Computed values

Calculations on Cu2GaBSeS3 (Cc) with PBEsol yield an energy of mixing from Cu2GaBSe4 and Cu2GaBS4 in the Ama2 structure of 3.96 meV/atom.